Simulation summary

Q: What does BEEF-vdW on rev-vdW-DF2 geometries give for an ordered monolayer of the phosphonic acid C12H27O3P (R-PO(OH)2 → RPO3H* + H*, R = dodecyl, H* on a surface anion) on bare SnO2(110) in the rutile structure (surface density 4.66 molecules per nm², 2 in each cell) (remark: not checked against measurements; sensitive to the slab's thickness; not every molecule is bonded to the surface)?
A: The SAM formation energy per molecule vs the unfunctionalized surface and gas-phase precursor (negative if exothermic) is -2.68 eV.

Q: What does r2SCAN with HSE06 band edges give for Ag at an interstitial site (Ag_i) in ordered Sc0.125Al0.875N in Cm, no. 8 (atomically ordered alloy, growth limit most favourable to defect formation, silver chemical potential of 0 eV measured from the element) (remark: a lower state may be missing; an unsure finite-size correction; not checked against measurements)?
A: The defect formation energy ΔH_D,q (q = +3, E_F = E_V) is 2.64 eV.